DFT results

crystal; space group; case; functional; result
GeAsTe; Pnna, orthorhombic; temperature: 600, bands: hse06, carriers: electrons, doping: 19; AMSET without the carriers' screening of phonons (r²SCAN's bands fitted to HSE06's, with spin-orbit coupling); "AMSET thermopower at n = 10¹⁹ cm⁻³ and T = 600 K -286 μV K⁻¹; n-type PF_max at 600 K calculated with AMSET 10.0 μW/(cm K²); n-type PF_max at 600 K (AMSET, best axis) 14.8 μW/(cm K²); n-type power factor anisotropy at 600 K (AMSET, best-axis peak over worst-axis value at the same doping) 4.1; ZT at optimal n-type doping (T = 600 K, assumed κL) 0.48"
Mg₂HgZnSb₄; P2₁, monoclinic; temperature: 600, bands: hse06, carriers: electrons, doping: 19; AMSET without the carriers' screening of phonons (r²SCAN's bands fitted to HSE06's, with spin-orbit coupling); "AMSET thermopower at n = 10¹⁹ cm⁻³ and T = 600 K -330 μV K⁻¹; n-type PF_max at 600 K calculated with AMSET 29.6 μW/(cm K²); n-type PF_max at 600 K (AMSET, best axis) 32.4 μW/(cm K²); n-type power factor anisotropy at 600 K (AMSET, best-axis peak over worst-axis value at the same doping) 1.2; ZT at optimal n-type doping (T = 600 K, assumed κL) 1.05"
Li₂HgGeTe₄; I4̄2m, tetragonal; temperature: 600, bands: hse06, carriers: electrons, doping: 19; AMSET without the carriers' screening of phonons (r²SCAN's bands fitted to HSE06's, with spin-orbit coupling); "AMSET thermopower at n = 10¹⁹ cm⁻³ and T = 600 K -274 μV K⁻¹; n-type PF_max at 600 K calculated with AMSET 11.4 μW/(cm K²); n-type PF_max at 600 K (AMSET, best axis) 12.6 μW/(cm K²); n-type power factor anisotropy at 600 K (AMSET, best-axis peak over worst-axis value at the same doping) 1.4; ZT at optimal n-type doping (T = 600 K, assumed κL) 0.49"
YScTe₃Se; P1̄, triclinic; temperature: 600, bands: hse06, carriers: electrons, doping: 19; AMSET without the carriers' screening of phonons (r²SCAN's bands fitted to HSE06's, with spin-orbit coupling); "AMSET thermopower at n = 10¹⁹ cm⁻³ and T = 600 K -468 μV K⁻¹; n-type PF_max at 600 K calculated with AMSET 27.3 μW/(cm K²); n-type PF_max at 600 K (AMSET, best axis) 80.2 μW/(cm K²); n-type power factor anisotropy at 600 K (AMSET, best-axis peak over worst-axis value at the same doping) 172.5; ZT at optimal n-type doping (T = 600 K, assumed κL) 1.05"
KLaSn₃Te₅; R3m, rhombohedral; temperature: 600, bands: hse06, carriers: electrons, doping: 19; AMSET without the carriers' screening of phonons (r²SCAN's bands fitted to HSE06's, with spin-orbit coupling); "AMSET thermopower at n = 10¹⁹ cm⁻³ and T = 600 K -428 μV K⁻¹; n-type PF_max at 600 K calculated with AMSET 10.5 μW/(cm K²); n-type PF_max at 600 K (AMSET, best axis) 15.8 μW/(cm K²); n-type power factor anisotropy at 600 K (AMSET, best-axis peak over worst-axis value at the same doping) 273.6; ZT at optimal n-type doping (T = 600 K, assumed κL) 0.47"
As2Te2Se; P21/c; temperature: 600, bands: hse06, carriers: electrons, doping: 19; AMSET without the carriers' screening of phonons (r²SCAN's bands fitted to HSE06's, with spin-orbit coupling); "AMSET thermopower at n = 10¹⁹ cm⁻³ and T = 600 K -344 μV K⁻¹; n-type PF_max at 600 K calculated with AMSET 11.0 μW/(cm K²); n-type PF_max at 600 K (AMSET, best axis) 31.9 μW/(cm K²); n-type power factor anisotropy at 600 K (AMSET, best-axis peak over worst-axis value at the same doping) 17.7; ZT at optimal n-type doping (T = 600 K, assumed κL) 0.49"
RbNbSe3; P212121; temperature: 600, bands: hse06, carriers: electrons, doping: 19; AMSET without the carriers' screening of phonons (r²SCAN's bands fitted to HSE06's, with spin-orbit coupling); "AMSET thermopower at n = 10¹⁹ cm⁻³ and T = 600 K -446 μV K⁻¹; n-type PF_max at 600 K calculated with AMSET 3.2 μW/(cm K²); n-type PF_max at 600 K (AMSET, best axis) 9.2 μW/(cm K²); n-type power factor anisotropy at 600 K (AMSET, best-axis peak over worst-axis value at the same doping) 57.1; ZT at optimal n-type doping (T = 600 K, assumed κL) 0.18"
Th₃P₄ (thorium(IV) phosphide); I4̄3d, cubic; temperature: 600, bands: hse06, carriers: electrons, doping: 19; AMSET without the carriers' screening of phonons (r²SCAN's bands fitted to HSE06's, with spin-orbit coupling); "AMSET thermopower at n = 10¹⁹ cm⁻³ and T = 600 K -292 μV K⁻¹; n-type PF_max at 600 K calculated with AMSET 21.4 μW/(cm K²); n-type PF_max at 600 K (AMSET, best axis) 21.4 μW/(cm K²); n-type power factor anisotropy at 600 K (AMSET, best-axis peak over worst-axis value at the same doping) 1.0; ZT at optimal n-type doping (T = 600 K, assumed κL) 0.69"
Au2SbAsTe2; P21/c; temperature: 600, bands: hse06, carriers: electrons, doping: 19; AMSET without the carriers' screening of phonons (r²SCAN's bands fitted to HSE06's, with spin-orbit coupling); "AMSET thermopower at n = 10¹⁹ cm⁻³ and T = 600 K -376 μV K⁻¹; n-type PF_max at 600 K calculated with AMSET 179.7 μW/(cm K²); n-type PF_max at 600 K (AMSET, best axis) 263.7 μW/(cm K²); n-type power factor anisotropy at 600 K (AMSET, best-axis peak over worst-axis value at the same doping) 2.1; ZT at optimal n-type doping (T = 600 K, assumed κL) 2.91"
KIn3Se4; I422; temperature: 600, bands: hse06, carriers: electrons, doping: 19; AMSET without the carriers' screening of phonons (r²SCAN's bands fitted to HSE06's, with spin-orbit coupling); "AMSET thermopower at n = 10¹⁹ cm⁻³ and T = 600 K -464 μV K⁻¹; n-type PF_max at 600 K calculated with AMSET 13.4 μW/(cm K²); n-type PF_max at 600 K (AMSET, best axis) 24.2 μW/(cm K²); n-type power factor anisotropy at 600 K (AMSET, best-axis peak over worst-axis value at the same doping) 3.1; ZT at optimal n-type doping (T = 600 K, assumed κL) 0.53"
In₄Se₃ (tetraindium triselenide); Pnnm, orthorhombic; temperature: 600, bands: hse06, carriers: electrons, doping: 19; AMSET without the carriers' screening of phonons (r²SCAN's bands fitted to HSE06's, with spin-orbit coupling); "AMSET thermopower at n = 10¹⁹ cm⁻³ and T = 600 K -190 μV K⁻¹; n-type PF_max at 600 K calculated with AMSET 7.1 μW/(cm K²); n-type PF_max at 600 K (AMSET, best axis) 10.3 μW/(cm K²); n-type power factor anisotropy at 600 K (AMSET, best-axis peak over worst-axis value at the same doping) 1.8; ZT at optimal n-type doping (T = 600 K, assumed κL) 0.27"
CsNbW₂Se₆; P6̄2m, hexagonal; temperature: 600, bands: hse06, carriers: electrons, doping: 19; AMSET without the carriers' screening of phonons (r²SCAN's bands fitted to HSE06's, with spin-orbit coupling); "AMSET thermopower at n = 10¹⁹ cm⁻³ and T = 600 K -351 μV K⁻¹; n-type PF_max at 600 K calculated with AMSET 7.9 μW/(cm K²); n-type PF_max at 600 K (AMSET, best axis) 11.3 μW/(cm K²); n-type power factor anisotropy at 600 K (AMSET, best-axis peak over worst-axis value at the same doping) 7.9; ZT at optimal n-type doping (T = 600 K, assumed κL) 0.37"
Sn3TeSe2; Pnma; temperature: 600, carriers: electrons, doping: 19; AMSET, without screening, in r²SCAN with spin-orbit coupling; AMSET thermopower at n = 10¹⁹ cm⁻³ and T = 600 K -370 μV K⁻¹
KTl₆In₇S₁₄; R3̄, rhombohedral; temperature: 600, bands: hse06, carriers: electrons, doping: 19; AMSET without the carriers' screening of phonons (r²SCAN's bands fitted to HSE06's, with spin-orbit coupling); "AMSET thermopower at n = 10¹⁹ cm⁻³ and T = 600 K -373 μV K⁻¹; n-type PF_max at 600 K calculated with AMSET 9.9 μW/(cm K²); n-type PF_max at 600 K (AMSET, best axis) 12.2 μW/(cm K²); n-type power factor anisotropy at 600 K (AMSET, best-axis peak over worst-axis value at the same doping) 1.4; ZT at optimal n-type doping (T = 600 K, assumed κL) 0.47"
AuAlTe₂; Ibam, orthorhombic; temperature: 600, bands: hse06, carriers: electrons, doping: 19; AMSET without the carriers' screening of phonons (r²SCAN's bands fitted to HSE06's, with spin-orbit coupling); "AMSET thermopower at n = 10¹⁹ cm⁻³ and T = 600 K -228 μV K⁻¹; n-type PF_max at 600 K calculated with AMSET 12.7 μW/(cm K²); n-type PF_max at 600 K (AMSET, best axis) 15.8 μW/(cm K²); n-type power factor anisotropy at 600 K (AMSET, best-axis peak over worst-axis value at the same doping) 1.9; ZT at optimal n-type doping (T = 600 K, assumed κL) 0.55"
Sr₂HgSn; Fm3̄m, cubic; temperature: 600, bands: hse06, carriers: electrons, doping: 19; AMSET without the carriers' screening of phonons (r²SCAN's bands fitted to HSE06's, with spin-orbit coupling); "AMSET thermopower at n = 10¹⁹ cm⁻³ and T = 600 K -34 μV K⁻¹; n-type PF_max at 600 K calculated with AMSET 174.9 μW/(cm K²); n-type PF_max at 600 K (AMSET, best axis) 174.9 μW/(cm K²); n-type power factor anisotropy at 600 K (AMSET, best-axis peak over worst-axis value at the same doping) 1.0; ZT at optimal n-type doping (T = 600 K, assumed κL) 0.42"
K₂AuP; Cmcm, orthorhombic; temperature: 600, bands: hse06, carriers: electrons, doping: 19; AMSET without the carriers' screening of phonons (r²SCAN's bands fitted to HSE06's, with spin-orbit coupling); "AMSET thermopower at n = 10¹⁹ cm⁻³ and T = 600 K -288 μV K⁻¹; n-type PF_max at 600 K calculated with AMSET 3.8 μW/(cm K²); n-type PF_max at 600 K (AMSET, best axis) 9.6 μW/(cm K²); n-type power factor anisotropy at 600 K (AMSET, best-axis peak over worst-axis value at the same doping) 14.7; ZT at optimal n-type doping (T = 600 K, assumed κL) 0.19"
Si₂Te₃ (silicon telluride); C2, monoclinic; temperature: 600, bands: hse06, carriers: electrons, doping: 19; AMSET without the carriers' screening of phonons (r²SCAN's bands fitted to HSE06's, with spin-orbit coupling); "AMSET thermopower at n = 10¹⁹ cm⁻³ and T = 600 K -395 μV K⁻¹; n-type PF_max at 600 K calculated with AMSET 16.1 μW/(cm K²); n-type PF_max at 600 K (AMSET, best axis) 32.0 μW/(cm K²); n-type power factor anisotropy at 600 K (AMSET, best-axis peak over worst-axis value at the same doping) 8.7; ZT at optimal n-type doping (T = 600 K, assumed κL) 0.68"
Ge₂Te₃; P3̄1m, trigonal; temperature: 600, bands: hse06, carriers: electrons, doping: 19; AMSET without the carriers' screening of phonons (r²SCAN's bands fitted to HSE06's, with spin-orbit coupling); AMSET thermopower at n = 10¹⁹ cm⁻³ and T = 600 K -290 μV K⁻¹
Ag2HgSiTe4; I-4; temperature: 600, bands: hse06, carriers: electrons, doping: 19; AMSET without the carriers' screening of phonons (r²SCAN's bands fitted to HSE06's, with spin-orbit coupling); AMSET thermopower at n = 10¹⁹ cm⁻³ and T = 600 K -121 μV K⁻¹
Hg2W3MoSe6S2; P-3m1; temperature: 600, bands: hse06, carriers: electrons, doping: 19; AMSET without the carriers' screening of phonons (r²SCAN's bands fitted to HSE06's, with spin-orbit coupling); AMSET thermopower at n = 10¹⁹ cm⁻³ and T = 600 K -488 μV K⁻¹
InAl3Sb4; P-43m; -; AMSET without the carriers' screening of phonons (r²SCAN's bands fitted to HSE06's, with spin-orbit coupling); "AMSET thermopower at n = 10¹⁹ cm⁻³ and T = 600 K -290 μV K⁻¹; electron POP scattering rate at 600 K (undoped crystal) 22.1 per ps"
Sr₃LaBi₃; R3c, rhombohedral; temperature: 600, bands: hse06, carriers: electrons, doping: 19; AMSET without the carriers' screening of phonons (r²SCAN's bands fitted to HSE06's, with spin-orbit coupling); "AMSET thermopower at n = 10¹⁹ cm⁻³ and T = 600 K -42 μV K⁻¹; n-type PF_max at 600 K calculated with AMSET 8.0 μW/(cm K²); n-type PF_max at 600 K (AMSET, best axis) 17.7 μW/(cm K²); n-type power factor anisotropy at 600 K (AMSET, best-axis peak over worst-axis value at the same doping) 5.9; ZT at optimal n-type doping (T = 600 K, assumed κL) 0.37"
KTlIn2TeSe3; P21; temperature: 600, bands: hse06, carriers: electrons, doping: 19; AMSET without the carriers' screening of phonons (r²SCAN's bands fitted to HSE06's, with spin-orbit coupling); "AMSET thermopower at n = 10¹⁹ cm⁻³ and T = 600 K -430 μV K⁻¹; n-type PF_max at 600 K calculated with AMSET 10.4 μW/(cm K²); n-type PF_max at 600 K (AMSET, best axis) 16.7 μW/(cm K²); n-type power factor anisotropy at 600 K (AMSET, best-axis peak over worst-axis value at the same doping) 2.4; ZT at optimal n-type doping (T = 600 K, assumed κL) 0.47"